DFT results

trigonal Pt$_{2}$Al$_{3}$ (space group P$\bar{3}$m1, No. 164), substrate-free layer, 0.21 nm thick, parallel to the (01$\bar{1}$2) plane, 3 atomic layers, 300 K, current along [2-1-10], by projection on atomic spheres by DFT (r2SCAN) → ballistic conductance projected onto layer 1 from the top (Al), normalised to the total 9.7 %, proportion of the total ballistic conductance G$_{bal}$ on the Al and Pt atoms of plane 2 from the top 80.7 %
orthorhombic ZrSi$_{2}$ (zirconium disilicide) (space group Cmcm, No. 63), substrate-free layer, 3.96 nm thick, parallel to the (010) plane, 26 atomic layers, both faces Si-terminated and cut 2.14 Å above the next Zr layer, 300 K, current along [001], by projection on atomic spheres by DFT (r2SCAN) → ballistic conductance projected onto layer 1 from the top (Si), normalised to the total 10.0 %, ballistic conductance projected onto layer 2 from the top (Zr), normalised to the total 8.9 %, ballistic conductance projected onto layer 3 from the top (Si), normalised to the total 1.4 %, ballistic conductance projected onto layer 4 from the top (Si), normalised to the total 1.1 %, ballistic conductance projected onto layer 5 from the top (Zr), normalised to the total 4.9 %, ballistic conductance projected onto layer 6 from the top (Si), normalised to the total 1.8 %
orthorhombic NiSi (nickel monosilicide) (space group Pnma, No. 62), substrate-free layer, 3 nm thick, parallel to the (010) plane, 18 atomic layers, with 3.5 H atoms/nm² adsorbed in an ordered layer on the top face, 300 K, current along [100], by projection on atomic spheres by DFT (r2SCAN) → proportion of the total ballistic conductance G$_{bal}$ on the Ni and Si atoms of plane 18 from the top 7.4 %
CoSi (space group P213), free-standing 0.62 nm thick (110) film, 12 atomic layers, both faces Si-terminated and cut 0.58 Å above the next Co/Si layer, with 3.7 H atoms/nm² adsorbed in an ordered layer on the top face, 300 K, current along [001], by projection on atomic spheres by DFT (r2SCAN) (remark: magnetic here, unlike the bulk, perhaps spuriously; functionals differ widely on its moments) → ballistic conductance projected onto layer 6 from the top (Si), normalised to the total 1.1 %, ballistic conductance projected onto layer 7 from the top (Si), normalised to the total 0.9 %, proportion of the total ballistic conductance G$_{bal}$ on the Co and Si atoms of plane 8 from the top 10.9 %, ballistic conductance projected onto layer 9 from the top (Co), normalised to the total 11.0 %, ballistic conductance projected onto layer 10 from the top (Co), normalised to the total 6.6 %, proportion of the total ballistic conductance G$_{bal}$ on the Co and Si atoms of plane 11 from the top 18.4 %
tetragonal TaP (tantalum phosphide) (space group I4$_{1}$md, No. 109), substrate-free layer, 1.14 nm thick, parallel to the (001) plane, 8 atomic layers, unlike faces with the top one Ta-terminated, with 9 Cl atoms/nm² adsorbed in an ordered layer on the top face, 300 K, current along the more conductive in-plane <100> axis, by projection on atomic spheres by DFT (r2SCAN) → relative contribution of adsorbed chlorine to the ballistic conductance 3.0 %, ballistic conductance projected onto layer 1 from the top (Ta), normalised to the total 43.1 %, ballistic conductance projected onto layer 2 from the top (P), normalised to the total 1.2 %, ballistic conductance projected onto layer 3 from the top (Ta), normalised to the total 16.0 %, ballistic conductance projected onto layer 4 from the top (P), normalised to the total 1.7 %, ballistic conductance projected onto layer 5 from the top (Ta), normalised to the total 12.2 %
orthorhombic HfSi$_{2}$ (hafnium disilicide) (space group Cmcm, No. 63), free-standing [001] nanowire (d = 0.82 nm), 12 atoms per repeat, as Hf4Si8, 300 K, current along the wire, by projection on atomic spheres by DFT (r2SCAN) (remark: magnetic here, unlike the bulk, perhaps spuriously; functionals differ widely on its moments; another spin state competes) → G$_{undercoordinated}$/G$_{total}$ (ballistic) 87.0 %
orthorhombic TiSi$_{2}$ (titanium disilicide) (space group Cmcm, No. 63), free-standing [001] nanowire (d = 1.23 nm), 30 atoms per repeat, as Ti10Si20, 300 K, current along the wire, by projection on atomic spheres by DFT (r2SCAN) (remark: very sensitive to the Fermi level) → G$_{undercoordinated}$/G$_{total}$ (ballistic) 78.0 %
cubic Mo (molybdenum) (space group Im$\bar{3}$m, No. 229), substrate-free layer, 1.18 nm thick, parallel to the (111) plane, 13 atomic layers, with 5.8 F atoms/nm² adsorbed in an ordered layer on the top face, 300 K, current along [10-1], by projection on atomic spheres by DFT (r2SCAN) → ballistic conductance projected onto layer 6 from the top, normalized to the total 6.3 %, ballistic conductance projected onto layer 7 from the top, normalized to the total 6.4 %, ballistic conductance projected onto layer 8 from the top, normalized to the total 7.2 %, ballistic conductance projected onto layer 9 from the top, normalized to the total 5.7 %, ballistic conductance projected onto layer 10 from the top, normalized to the total 7.5 %, ballistic conductance projected onto layer 11 from the top, normalized to the total 10.5 %
cubic Rh (rhodium) (space group Fm$\bar{3}$m, No. 225), substrate-free layer, 1.21 nm thick, parallel to the (110) plane, 9 atomic layers, with 9.8 F atoms/nm² adsorbed in an ordered layer on the top face, 300 K, current along [1-10], by projection on atomic spheres by DFT (r2SCAN) (remark: magnetic here, unlike the bulk, perhaps spuriously; functionals differ widely on its moments) → relative contribution of adsorbed fluorine to the ballistic conductance 1.4 %, ballistic conductance projected onto layer 1 from the top, normalized to the total 11.2 %, ballistic conductance projected onto layer 2 from the top, normalized to the total 12.6 %, ballistic conductance projected onto layer 3 from the top, normalized to the total 11.1 %, ballistic conductance projected onto layer 4 from the top, normalized to the total 9.9 %, ballistic conductance projected onto layer 5 from the top, normalized to the total 10.6 %
OsSi (space group Pm-3m), free-standing 0.83 nm thick (110) film, 4 atomic layers, 300 K, current along [001], by projection on atomic spheres by DFT (r2SCAN) → proportion of the total ballistic conductance G$_{bal}$ on the Os and Si atoms of plane 1 from the top 33.5 %, proportion of the total ballistic conductance G$_{bal}$ on the Os and Si atoms of plane 2 from the top 16.5 %
tetragonal TaAs (tantalum arsenide) (space group I4$_{1}$md, No. 109), substrate-free layer, 0.59 nm thick, parallel to the (001) plane, 4 atomic layers, unlike faces with the top one Ta-terminated, with 8.4 H atoms/nm² adsorbed in an ordered layer on the top face, 300 K, current along the less conductive in-plane <100> axis, by projection on atomic spheres by DFT (r2SCAN) (remark: magnetic here, unlike the bulk, perhaps spuriously; functionals differ widely on its moments) → relative contribution of adsorbed hydrogen to the ballistic conductance 0.3 %, ballistic conductance projected onto layer 1 from the top (Ta), normalised to the total 52.7 %, ballistic conductance projected onto layer 2 from the top (As), normalised to the total 6.8 %, ballistic conductance projected onto layer 3 from the top (Ta), normalised to the total 26.3 %, ballistic conductance projected onto layer 4 from the top (As), normalised to the total 13.9 %
tetragonal MoSi$_{2}$ (molybdenum disilicide) (space group I4/mmm, No. 139), substrate-free layer, 1.19 nm thick, parallel to the (101) plane, 12 atomic layers, both faces Si-terminated and cut 0.99 Å above the next Mo layer, with 7.4 O atoms/nm² adsorbed in an ordered layer on the top face, 300 K, current along [010], by projection on atomic spheres by DFT (r2SCAN) → relative contribution of adsorbed oxygen to the ballistic conductance 6.2 %, ballistic conductance projected onto layer 1 from the top (Si), normalised to the total 2.2 %, ballistic conductance projected onto layer 2 from the top (Mo), normalised to the total 28.9 %, ballistic conductance projected onto layer 3 from the top (Si), normalised to the total 0.9 %, ballistic conductance projected onto layer 4 from the top (Si), normalised to the total 1.7 %, ballistic conductance projected onto layer 5 from the top (Mo), normalised to the total 15.1 %